First-principles data

Ca6CoPdTi2O12 (No. 155) / DFT-LDA (remark: doubtful: a missing or small moment may come from starting with too little spin, or none) / net moment 0.2 μB/atom